| Compound | Symmetry | System | Theory | Remark | Result |
|---|---|---|---|---|---|
| hafnium silicate (HfSiO$_{4}$) | I4$_{1}$/amd, No. 141 | defect pair of the hydrogen interstitial and an oxygen vacancy defect | HSE06 | - | (2−/1−) double acceptor level above the valence band 6.03 eV; (2−/1−) double acceptor level below the conduction band 1.21 eV; (3−/2−) triple acceptor level above the valence band 6.52 eV; (3−/2−) triple acceptor level below the conduction band 0.72 eV |
| YOF | P21/c | F on O's site | HSE06 | further charges may be stable | (1−/1+) transition level above the valence band 5.63 eV; (1−/1+) transition level below the conduction band 1.02 eV |